According to GW (G0W0@r2SCAN), ordered In₀.₁₂₅Ga₀.₈₇₅Te₀.₃₇₅Se₀.₆₂₅ (P3m1) has a calculated minimum direct energy gap of 1.305 eV. According to DFT-r2SCAN, BiBa₄I₅ (Immm) (+2.25% [010]/[001] shear strain) has an effective mass of electrons of 0.44 mₑ. At the DFT-PBEsol level, In₂Co₂Pd₃ (C2/m) shows a total magnetic moment per atom of 0.45 μB per atom. At the DFT-PBEsol level, Ag₂KSbCl₆ (R3) shows an a of 7.015 Å, a c-axis lattice parameter of 20.51 Å, a density ρ of 3.358 g/cm³ and a nearest-neighbor distance averaged over all atoms of 2.577 Å. According to DFT-PBEsol, HfZr2Pt4Bi4 (Ama2) has an energy per atom referenced to the I4̄2m atomic arrangement of 4.346 meV/atom. According to PET-OMAD-S (machine-learned potential), CoTa₂ (I4/mcm) (uniaxially strained by -0.8% along [001]) has an E_strain of 0.663 meV/atom and a uniaxial stress (tension positive) of -1.783 GPa. At the SevenNet-0 (machine-learned potential) level, Fe7Pt2Co5 (P4/mmm) shows a V/N of 12.0 Å3/atom. At the mBEEF level, ordered Sn₀.₅Ge₀.₅O₂ (Cmmm) ((100) biaxial strain, ε = +2.4%) shows a V/N of 11.1 Å3/atom. According to DFT-HSE06, Zn₃Hg₂MgCaS₇ (Cm) has a V/N of 23.3 Å3/atom. At the DFT-r2SCAN level, Ti₆CuCo₅ (Cmmm) ((100) biaxial strain, ε = -1%) (remark: doubtful) shows an E_strain of 2.519 meV/atom and an average in-plane stress (tensile positive) of -3.022 GPa. At the DFT-r2SCAN level, PtAgKF₆ (P312) ((0001) biaxial strain, ε = +1%) shows an a of 6.070 Å, a c-axis lattice parameter of 4.921 Å, a density ρ of 4.823 g/cm³, a nearest-neighbor distance averaged over all atoms of 2.090 Å, a shortest K–X distance (X in the first shell) of 2.657 Å and a longest K–neighbour distance in the first coordination sphere of 2.657 Å. At the AM05 level, FeAs₃O₇ (C222₁) (remark: not the ground state) shows a V/N of 11.0 Å3/atom.